First-principles data

cubic Pt-Rh-Al compound PtRh3Al4 (space group Im-3m) by RPA@r2SCAN (remark: doubtful: the cell and its end members may not have kept one structure) => energy of mixing from RhAl and PtAl in the Pm-3m structure 28.49 meV/atom